Simulation summary

Task: estimate the PET-OMAD-S+D3(BJ) (machine-learned potential) result for ordered In$_{0.5}$Ga$_{0.5}$S (R3m) (remark: without LO-TO splitting).
Answer: top zone-centre optical mode 332 1/cm

Q: What does PBE give for SnSiO4 (F-43m)?
A: The average electron effective mass is 0.47 mₑ.

Q: What does PW91 give for rubidium germanium bromide (RbGeBr$_{3}$) (Pm-3m) (at 2 gigapascals) (remark: without LO-TO splitting)?
A: The top zone-centre optical mode is 94 1/cm.

Q: What does PET-OMat-S (machine-learned potential) give for Rh$_{4}$SnAs (R-3m)?
A: The second-order elastic constant C$_{44}$ is 62.09 GPa, the Poisson's ratio (Voigt–Reuss–Hill average) is 0.387, the longitudinal sound velocity v$_{l}$ (polycrystalline) is 4.737 km s⁻¹, the transverse wave speed c$_{T}$ in a polycrystalline solid is 2.036 km s⁻¹ and the Debye temperature from elastic constants is 265.3 K.

Q: What does LDA give for WMo$_{2}$N$_{3}$ (P-6m2) (ε_[0001] = -3%, uniaxial)?
A: The density of electronic states g(E) within roughly 0.4 eV on either side of the Fermi level is 0.430 states/eV per atom.

Q: What does r2SCAN give for TiTaSi (Ima2)?
A: The D$_{calc}$ is 9.070 g/cm3, the mean nearest-neighbor separation is 2.580 Å, the unit-cell parameter a is 4.993 Å, the b-axis length is 6.144 Å, the c-axis lattice parameter is 6.133 Å and the mean distance between the titanium site and the 15 closest atoms is 2.993 Å.

Task: estimate the PBE result for 21R-silicon carbide (R3m) (ε_[0001] = +0.75%, uniaxial).
Answer: average transverse strain -0.062 %

Task: estimate the r2SCAN result for PbCaSn2O6 (P4/mmm).
Answer: D$_{calc}$ 7.282 g/cm3, mean nearest-neighbor separation 2.182 Å, unit-cell parameter a 4.045 Å, c-axis lattice parameter 8.094 Å and mean distance between the tin site and the 6 closest atoms 2.023 Å

Q: What does LDA give for Ga$_{2}$SeTe$_{2}$ (R-3m)?
A: The density of electronic states g(E) within roughly 0.2 eV on either side of the Fermi level is 0.430 states/eV per atom.

Q: What does vdW-DF-cx give for GeSc4Te7 (P-3m1)?
A: The harmonic mean of the directional hole effective masses is 0.392 mₑ.

Q: What does r2SCAN give for Mo8N5 (P-4m2)?
A: The density of electronic states g(E) within roughly 0.4 eV on either side of the Fermi level is 0.574 states/eV per atom.

Q: What does PBE+U give for Mn7ZnO12 (R-3)?
A: The unit-cell parameter a is 10.63 Å and the c-axis lattice parameter is 6.380 Å.